Calculated properties

Compound	Space group	System	Method	Remark	Result
B₅PAs₄	R3m	-	SevenNet-l3i5 (machine-learned potential)	-	polycrystalline shear modulus in the Voigt-Reuss-Hill approximation 63.65 GPa; Hill Young's modulus E_H 164.1 GPa; elastic constant C11 220.6 GPa; elastic constant C12 89.66 GPa; elastic constant C13 78.71 GPa; elastic constant C33 232.5 GPa
TaV₂	Cmmm	uniaxial strain ε = -0.8% along [100]	PBEsol	-	near-Fermi-level density of states (DOS, window half-width ≈ 0.2 eV) 1.579 states/eV per atom; energy difference ΔE with respect to the unstrained lattice 0.292 meV atom⁻¹; uniaxial stress (tension positive) -1.071 GPa
YMnFeGe₂	I4̄m2	+1.5% equibiaxial strain in (001), other strain components zero	PBEsol	-	net magnetic moment μ 0.57 Bohr magnetons per atom
copper(I) cyanide	P6mm	-	BLYP	doubtful: it relaxed to a cell whose proportions differ from the given one's by over 8%	calculated energy gap 2.03 eV
Al3Sb2As	Cmcm	+2.4% uniaxial strain along [001]	SCAN	-	near-Fermi-level density of states (DOS, window half-width ≈ 0.4 eV) 0.341 states/eV per atom
FeRhPdMn	I4̄m2	-	PBEsol	-	net magnetic moment μ 0.03 Bohr magnetons per atom
AuCuBr₆	R3̄	-	r2SCAN	-	V/N 26.9 Å³ per atom
MnAuCu	I4mm	-	rSCAN	-	net magnetic moment μ 1.34 Bohr magnetons per atom